With r²SCAN+U, we obtain for CrTa2O5N in #12 a sizes of spin moments (with spin-orbit coupling, Cr) of 2.44 μB.
With HSE06, we obtain for C18H14BrN in #1 a calculated least direct gap of 3.95 eV and a calculated band gap with spin-orbit coupling of 3.92 eV.
Calculations on Ag2WS4 (silver tetrathiotungstate) in #111 with r²SCAN + SOC yield a valence spin splitting of 0.00 meV, a conduction spin splitting of 43 meV and a conduction spin splitting coefficient α of 0.43 eV Å.
Calculations on Au7In2Ge2 in C2/m with r2SCAN yield a volume of 19.7 Å³/atom.